DFT results

Within r2SCAN meta-GGA, the (110) surface of ScAgCuIn (F-43m) (6.9 Å film) is found to have a calculated bandgap of 0.00 eV.

Within GGA-PBEsol, B$_{3}$PAsSb (Cm) (remark: doubtful) is found to have a mean clamped-ion dielectric constant of 10.56 and a n$_{avg}$ (long-wavelength limit, mean over directions) of 3.250.

The (100) surface of ZrTi3N4 (I4/mmm) (4.3 Å film) was studied in HSE06 hybrid DFT (remark: doubtful), where its DOS near E$_{F}$ (about ±0.2 eV) equals 0.366 states/eV per atom.

Within r2SCAN+SOC, a neutral vacancy on the Cu sublattice (V$_{Cu}$) (next to 1 Au, 1 Cu, 1 Pd and 5 Sn) in PdAu$_{3}$Cu$_{3}$Sn$_{5}$ (Cm) (36 atoms per supercell, pure elements as reference) (remark: doubtful: it includes the strain energy of another functional's geometry) is found to have a formation energy of 0.37 eV.

Within GGA-PBEsol, substitutional Ag on the Ru site (Ag$_{Ru}$) (site 2 of 4) in Ru$_{2}$Co$_{4}$Cu (P3m1) (x_Ag = 25%) is found to have a DOS near E$_{F}$ (about ±0.4 eV) of 1.085 states/eV per atom, a spin polarisation in the vicinity of the Fermi level of -24.60 %, a total magnetic moment per cell of 11.71 Bohr magnetons and a largest local magnetic moment (spin contribution) of 1.685 Bohr magnetons.

Ir substituting for Zn in kesterite Cu2ZnGeS4 (I-4) (1 in 4) was studied in HSE06 hybrid DFT, where its calculated HOMO-LUMO gap equals 0.000 eV, its total magnetic moment per cell equals 1 Bohr magnetons and its largest local magnetic moment (spin contribution) equals 0.616 Bohr magnetons.

Within MACE-MPA-0 (machine-learned potential), Fe$_{5}$Sn (P2/m) is found to have an atomic volume of 13.1 Å³/atom.

PtNi$_{3}$ (100) (I4/mmm) (3.6 Å thick) was studied in PBEsol+SOC (remark: doubtful: it includes the strain energy of another functional's geometry), where its surface formation energy equals 2.47 J/m^2.

Within optB88-vdW, Mg$_{4}$Pt$_{2}$GaSi (P-6m2) is found to have a DOS near E$_{F}$ (about ±0.4 eV) of 0.177 states/eV per atom.

Within PET-OMAD-S (machine-learned potential), Zr$_{3}$TaC$_{2}$N$_{2}$ (R-3m) is found to have a wavenumber of the lowest-lying optical phonon at the Brillouin zone centre (negative if imaginary) of 110.5 cm-1.

Substitutional As on the Te site (As$_{Te}$) (site 2 of 2) in Ga$_{8}$Te$_{2}$Se$_{5}$S (P1) (substitution level 1/4) was studied in HSE06+D3(BJ), where its calculated HOMO-LUMO gap equals 0.000 eV.

Within HSE06 hybrid DFT, In$_{7}$P$_{2}$As$_{2}$Sb$_{3}$ (I-4m2) is found to have a calculated largest gap near E$_{F}$ of 0.293 eV and a calculated HOMO-LUMO gap of 0.293 eV.

Within r2SCAN meta-GGA, Mo$_{2}$Si$_{3}$C$_{5}$ (Imm2) is found to have a formation energy from the elements of 0.25 eV per atom.

Within r2SCAN+rVV10, neutral Li at an interstitial site (Li$_{i}$) in TeSe$_{2}$ (C2) (24-atom cell, Te-rich growth conditions) (remark: doubtful: it includes the strain energy of another functional's geometry) is found to have a formation energy of -0.78 eV.

Within r2SCAN+D3(BJ)-ATM, substitutional C on the N site (C$_{N}$) (site 3 of 5) in YSc$_{7}$N$_{8}$ (P4/mmm) (x_C = 12.5%) (remark: doubtful) is found to have a total magnetic moment per cell of 0.169 Bohr magnetons and a largest local magnetic moment (spin contribution) of 0.081 Bohr magnetons.

Within HSE06 hybrid DFT, Pd$_{2}$P (Fm-3m) is found to have a DOS near E$_{F}$ (about ±0.4 eV) of 0.543 states/eV per atom.